Simulation summary

* PbSn$_{2}$Br$_{6}$ [C2/m, no. 12]: r²SCAN+rVV10 ΔH$_{f}$ -0.89 eV atom⁻¹